DFT results

Q: What does r2SCAN+rVV10 give for SrGeOSe2 (#19)?
A: The volume is 25.3 Å³/atom.

Task: estimate the r2SCAN result for the yttrium titanium oxide YTi2O4 (#63).
Answer: volume 11.0 Å³/atom

Q: What does r2SCAN give for Na3B3C20 (#223)?
A: The volume is 6.5 Å³/atom.

Q: What does r2SCAN give for RbTaTeO6 (#163)?
A: The volume is 17.0 Å³/atom.

Task: estimate the r2SCAN+U+rVV10 result for the potassium molybdenum oxide KMo4O8 (#87).
Answer: volume 13.1 Å³/atom

Task: estimate the r2SCAN+rVV10 result for the strontium calcium beryllium oxide SrCaBe2O4 (#7).
Answer: volume 10.9 Å³/atom

Q: What does r2SCAN+rVV10 give for the copper zinc aluminum selenide CuZn2AlSe4 (#121)?
A: The volume is 21.9 Å³/atom.

Q: What does r2SCAN give for TiPt2Cd intermetallic (#59)?
A: The volume is 16.1 Å³/atom.

Q: What does r2SCAN give for NaZrPd6 intermetallic (#123)?
A: The volume is 15.9 Å³/atom.

Task: estimate the PBEsol result for the barium yttrium oxide Ba3Y2O6 (#64).
Answer: volume 18.2 Å³/atom

Q: What does r2SCAN give for CoAl3 (Cmcm) (no spin)?
A: The volume is 13.5 Å³/atom.

Task: estimate the r2SCAN result for Ho6AsP4 (#63).
Answer: volume 23.4 Å³/atom

Task: estimate the r2SCAN result for the scandium molybdenum germanide ScMoGe (#129).
Answer: volume 17.7 Å³/atom

Q: What does r2SCAN give for Cd2TeS (#122)?
A: The volume is 29.9 Å³/atom.

Q: What does r2SCAN+rVV10 give for Li2SnTe3 (C2/m)?
A: The volume is 26.6 Å³/atom.

Q: What does HSE06 give for the lanthanum aluminum oxide La4Al2O9 (#14)?
A: The volume is 15.7 Å³/atom.